When the point defect V<sub>Sr</sub>[0] in Sr<sub>2</sub>Au<sub>3</sub>AgGa<sub>4</sub> [P-4m2] (30-atom simulation cell, with respect to the elemental phases) is calculated with r²SCAN, the formation energy is 3.41 eV.